ωB97M-V without VV10//ωB97X-D3(BJ) predicts that gaseous PtCl2(cod) (name: dichloro(1,5-cyclooctadiene)platinum) has a dipole moment of 8.71 D.

ωB97X-D3(BJ) gives gaseous NiI(NO) (remark: spin-contaminated) a dipole moment of 3.15 D.